| Crystal | Symmetry | Method | Remark | Result |
|---|---|---|---|---|
| MnNa2S4Sn | I-4 | LDA | - | volume 23.5 Å³ per atom |
| GaAlAs2 | P63mc | LDA | doubtful | near-Fermi-level density of states (DOS, window half-width ≈ 0.2 eV) 0.115 states/eV per atom |